CH3NH2 on the (101) face of Al/Cu-terminated θ-CuAl2 / detailed balance with unit sticking on RPBE//rev-vdW-DF2 (remark: the same calculation in rev-vdW-DF2 missed its lab check on binding energies) / lg(k_des/s⁻¹) at T = 200 °C 11.2 / lg(k_des/s⁻¹) at T = 300 °C 12.1 / lg(k_des/s⁻¹) at T = 400 °C 12.6